DFT results

Task: estimate the r2SCAN result for NbMnCo2 in Fm-3m.
Answer: theoretical density 8.32 g/cm³, signed distance to the hull of all other phases (positive above) -70 meV atom⁻¹, cohesive energy 5.01 eV/atom and electronic DOS g(E_F) 0.48 per eV per atom

Q: What does r2SCAN give for SrY5P2S4 in P6_3/mmc, hexagonal?
A: The theoretical density is 4.41 g/cm³, the signed distance to the hull of all other phases (positive above) is 29 meV atom⁻¹, the cohesive energy is 5.61 eV/atom and the electronic DOS g(E_F) is 0.33 per eV per atom.

Task: estimate the r2SCAN+U result for MnSnGeO6 in P42nm.
Answer: theoretical density 6.19 g/cm³ and signed distance to the hull of all other phases (positive above) 42 meV atom⁻¹

Task: estimate the r2SCAN+rVV10 result for W8Se9S16 in P-3, trigonal.
Answer: theoretical density 6.62 g/cm³, signed distance to the hull of all other phases (positive above) 59 meV atom⁻¹ and cohesive energy 4.87 eV/atom

Q: What does r2SCAN give for CaGdTiNbO7 in Imma?
A: The theoretical density is 5.49 g/cm³, the signed distance to the hull of all other phases (positive above) is 25 meV atom⁻¹ and the cohesive energy is 6.78 eV/atom.

Q: What does r2SCAN+rVV10 give for indium iridium sulfide (In3Ir5S12) in Imma, orthorhombic?
A: The theoretical density is 6.97 g/cm³, the signed distance to the hull of all other phases (positive above) is 44 meV atom⁻¹ and the cohesive energy is 4.68 eV/atom.

Task: estimate the r2SCAN result for Mg4RhPt in I422.
Answer: theoretical density 5.89 g/cm³, signed distance to the hull of all other phases (positive above) 7 meV atom⁻¹, cohesive energy 3.57 eV/atom and electronic DOS g(E_F) 0.29 per eV per atom

Task: estimate the r2SCAN+rVV10 result for Ca5Sb2Te2 in Cmce, orthorhombic.
Answer: theoretical density 4.15 g/cm³, signed distance to the hull of all other phases (positive above) 33 meV atom⁻¹ and cohesive energy 3.92 eV/atom